ordered Si0.25Ge0.75O2 [P1]
functional: HSE06
remark: doubtful: it includes the strain energy of another functional's geometry
energy of mixing from GeO2 and SiO2 in the C2 structure: 6.028 meV/atom